First-principles data

## Ni2In3 (P-3m1), Mg_Ni, 1 in 12
AM05 results
density of states N(E) averaged over approximately E_F ± 0.4 eV: 0.333 states/eV per atom